Calculated properties

Q: What does rev-vdW-DF2 on r2SCAN+rVV10 geometries give for the reaction Ti-O + H2 → Ti-H + H-O of one molecule with one Ti-O bond in amorphous SrTiO3 network (for cleavage of one typical 1.74 Å bond between the Ti under attack (bound to 5 O) and the departing O (bound to 1 Ti and 3 Sr, at 111°, 127° and 142° to that bond)) (remark: barely checked against measurements; a learned potential made the glass; other bonds change too; probably about 0.2 eV too low, to judge by coupled cluster on molecules; the search is unsure in glasses with a metal; reducing the cations instead may be far more favourable; the attacked bond doesn't fully break)?
A: The ETS (vs. free gas + empty glass) is 1.68 eV.

Task: estimate the r2SCAN on r2SCAN+rVV10 geometries result for the reaction Hf-O + H2S → Hf-SH + H-O of one molecule with one Hf-O bond in amorphous HfSiO4 (lowest found in a search over such bonds) (remark: barely checked against measurements; a learned potential made the glass; probably about 0.2 eV too low, to judge by coupled cluster on molecules; the search is unsure in glasses with a metal; the attacked bond doesn't fully break; a higher saddle may lie on the way).
Answer: ETS (vs. free gas + empty glass) 0.06 eV

Q: What does HSE06-D3(BJ)//r2SCAN+rVV10 with a ωB97M-V cluster correction give for the reaction N-AlEt2* + NH3 + NH3 → N-AlEt(NH2)* + C2H6 + NH3 (co-reactant's ligand exchange; following N-H* + AlEt3 → N-AlEt2* + C2H6; the grafted Al is bonded to one N and two NH2 of the surface) on β-Si3N4(0001) (NH2: 6.0/nm², NH: 6.0/nm²) (1.50 nm² surface cell) (remark: r2SCAN+rVV10 missed its lab check on barriers)?
A: The relative energy of the TS (separated reactants = 0) is 0.32 eV and the reverse barrier height measured from the adsorbed product state is 1.38 eV.

Task: estimate the r2SCAN+rVV10 result for the reaction Si-O + HF → Si-F + H-O of one molecule with one Si-O bond in amorphous Na2Si2O5 network (one site chosen for a low-lying TS, bond length 1.57 Å, attacked Si neighbors: 4 O, leaving O neighbors: 1 Si + 3 Na, angles to the bond: 94°, 99°, 127°) (remark: barely checked against measurements; a learned potential made the glass; other bonds change too; probably about 0.2 eV too low, to judge by coupled cluster on molecules; the search is unsure in glasses with a metal; the attacked bond doesn't fully break; a higher saddle may lie on the way).
Answer: ETS (vs. free gas + empty glass) -0.78 eV

Q: What does PBE0-D3(BJ) on r2SCAN+rVV10 geometries give for the reaction S-S + HBr → S-Br + H-S of one molecule with one S-S bond in amorphous GeS2 (at one 2.06 Å bond picked for a low transition state, with the attacked S bonded to 1 S and 1 Ge, and the leaving S to 2 S at an angle of 107° to the bond) (remark: barely checked against measurements; a learned potential made the glass; probably about 0.2 eV too low, to judge by coupled cluster on molecules; the highest of 3 saddles; a higher saddle may lie on the way)?
A: The ETS (vs. free gas + empty glass) is 0.95 eV and the activation energy relative to the molecule's lowest-energy state next to the bond is 1.33 eV.

Task: estimate the rev-vdW-DF2 on r2SCAN+rVV10 geometries result for the reaction Si-C + CH3OH → Si-OCH3 + H-C of one molecule with one Si-C bond in amorphous SiC:H dielectric whose H atomic fraction is 42% (represented by Si40C44H60) (at one 1.89 Å Si–C bond chosen for a low-energy product, with the attacked Si bonded to 4 C and the leaving C bonded to 1 H and 3 Si at 84°, 113° and 116° to the bond) (remark: barely checked against measurements; the glass is a bond-switching model; probably about 0.2 eV too low, to judge by coupled cluster on molecules).
Answer: ETS (vs. free gas + empty glass) 1.72 eV and activation energy relative to the molecule's lowest-energy state next to the bond 1.61 eV

Q: What does rev-vdW-DF2 on r2SCAN+rVV10 geometries give for the reaction Zr-O + H2 → Zr-H + H-O of one molecule with one Zr-O bond in amorphous Zr2Al2O7 network (attack on the Zr of an ZrO7 unit at one 2.23 Å bond chosen for a low saddle point, leaving O shared by 3 Zr at 87° and 146° to that bond) (remark: barely checked against measurements; a learned potential made the glass; other bonds change too; probably about 0.2 eV too low, to judge by coupled cluster on molecules; the search is unsure in glasses with a metal)?
A: The ETS (vs. free gas + empty glass) is 1.11 eV and the activation energy relative to the molecule's lowest-energy state next to the bond is 0.39 eV.

Q: What does r2SCAN+rVV10 give for the etch step (*Si)2(*SiCl)SiCl + Cl(g) → (*Si)(*SiCl)SiCl2 + *Si• (Cl• breaking the Si-Si back bond; biaxially strained by +2%) on Si(100)-(2×1) slab fully Cl-capped at the dimers, one Cl per dimer atom (surface unit cell of 1.23 nm²) (remark: this method missed its lab check on barriers; a barrierless path may exist; semilocal DFT tends to lower or remove radicals' barriers; the saddle may be that of another motion; without the halogen atom's spin-orbit coupling)?
A: The transition-state energy vs. reactants at infinite separation is -0.27 eV.

Task: estimate the r2SCAN+rVV10 result for the reaction Si-O + HBr → Si-Br + H-O of one molecule with one Si-O bond in BPSG with an atomic ratio B:P:Si = 3:2:14 (modeled as Si28B6P4O75) (site-averaged over 3 representative bonds) (remark: barely checked against measurements; the glass is a bond-switching model; probably about 0.2 eV too low, to judge by coupled cluster on molecules; at some sites the attacked bond doesn't fully break).
Answer: ETS (vs. free gas + empty glass) 1.69 eV and activation energy relative to the molecule's lowest-energy state next to the bond 2.02 eV

Task: estimate the rev-vdW-DF2 on r2SCAN+rVV10 geometries result for the reaction Ga-O + H2 → Ga-H + H-O of one molecule with one Ga-O bond in amorphous Ga2O3 network (one bond selected for low TS and product energies, r = 1.78 Å, CN(attacked Ga) = 4 O, CN(leaving O) = 2 Ga, angle at the leaving atom 140°) (remark: barely checked against measurements; a learned potential made the glass; probably about 0.2 eV too low, to judge by coupled cluster on molecules; the search is unsure in glasses with a metal; reducing the cations instead may be far more favourable; the attacked bond doesn't fully break).
Answer: ETS (vs. free gas + empty glass) 0.68 eV and activation energy relative to the molecule's lowest-energy state next to the bond 0.32 eV

Task: estimate the r2SCAN on r2SCAN+rVV10 geometries result for the reaction Se-Se + H2 → Se-H + H-Se of one molecule with one Se-Se bond in amorphous As2Se3 network (site-averaged over 3 representative bonds) (remark: barely checked against measurements; a learned potential made the glass; probably about 0.2 eV too low, to judge by coupled cluster on molecules; many such bonds gave no path).
Answer: ETS (vs. free gas + empty glass) 1.72 eV and activation energy relative to the molecule's lowest-energy state next to the bond 1.25 eV

Q: What does rev-vdW-DF2 on r2SCAN+rVV10 geometries give for the reaction Si-C + HBr → Si-Br + H-C of one molecule with one Si-C bond in silicon oxycarbide (amorphous, 9 at% C, 0 at% H, model formula Si42C10O64) (for a representative 1.89 Å bond between the Si under attack (bound to 2 O, 2 C) and the leaving-group C (bound to 4 Si, at 82°, 112° and 120° to the bond)) (remark: barely checked against measurements; the glass is a bond-switching model; probably about 0.2 eV too low, to judge by coupled cluster on molecules)?
A: The ETS (vs. free gas + empty glass) is 2.94 eV and the activation energy relative to the molecule's lowest-energy state next to the bond is 3.37 eV.